Computed values

formula  symmetry  system  functional  remark  result
rhombohedral HfSnO3  R3m  -  PET-OMAD-S (machine-learned potential)  -  volume 14.1 Å³/atom
Nb4C2PS  P-6m2  -  r²SCAN  -  volume 13.7 Å³/atom
orthorhombic AlGa2NP2  Imm2  -  GGA-PBEsol  -  bulk modulus 107 GPa
Sr3Al2O6  I4/mmm  -0.8% biaxial strain in the (001) plane  GGA-PBEsol  -  volume 12.7 Å³/atom
orthorhombic AuY  Cmcm  with the lattice vectors of YPd  GGA-PBEsol  -  lowest optical phonon at the zone centre (negative if imaginary) 77.05 cm⁻¹
tetragonal ordered Cd0.4Zn0.6S0.8Se0.2  I-4m2  -  r2SCAN+D4  -  lowest optical phonon at the zone centre (negative if imaginary) 33.07 cm⁻¹; mean electronic relative permittivity 5.731; long-wavelength refractive index (mean over directions) 2.394
cubic ZnCu3O4  P-43m  -  MACE-MPA-0 (machine-learned potential)  -  volume 11.9 Å³/atom
Mg2CdZnO4  R3m  +2% uniaxial strain along [0001]  r²SCAN  -  volume 10.4 Å³/atom
In6NP4As  R3  -  HSE  -  calculated smallest direct gap 0.490 eV
monoclinic RbAsS2  Cc  biaxially strained by +2% in the (010) plane  GGA-PBEsol  without LO-TO splitting  highest zone-center phonon 425 cm-1
tetragonal ZnHfMg  P4/nmm  -  GGA-PBEsol  -  lowest optical phonon at the zone centre (negative if imaginary) 88.22 cm⁻¹
Ni5Ag  P4/mmm  -  GGA-PBEsol  -  bulk modulus 198 GPa
thortveitite-type Sc2Ge2O7  -  -  HSE  -  calculated band gap 6.29 eV
Al6PAs2Sb3  P3m1  -  v2-sregTM  -  electron effective mass 0.17 m_e
trigonal InScYN3  P3m1  biaxially strained by -2% in the (0001) plane  DD-RSH-CAM  -  calculated smallest direct gap 3.055 eV
tetragonal NaCsSe  P42/mmc  -  r²SCAN  -  electron effective mass 0.32 m_e